DFT results

| Compound | Functional | C-F bond length in the transition state (breaking bond) [angstrom] | Imaginary frequency of the transition state (magnitude, rigid slab) [cm⁻¹] | net Bader charge of the adsorbate at the transition state [e] | Zero-point energy contribution to the forward activation barrier [eV] |
|---|---|---|---|---|---|
| CF3C(O)2CHC(CF3)O* → CF2C(O)CHC(CF3)(O)O* + F* on Cu(111) | rev-vdW-DF2 | 2.25 | 90 | -2.03 | -0.07 |
| elementary step CH3F* → CH3* + F* on β-Mo2N(001) (Mo/N termination) | rev-vdW-DF2 | 1.56 | 475 | -0.36 | -0.12 |
| C–F bond cleavage in chemisorbed CF, leaving C and F adatoms on Rh(211) | rev-vdW-DF2 | 1.89 | 306 | -0.81 | -0.07 |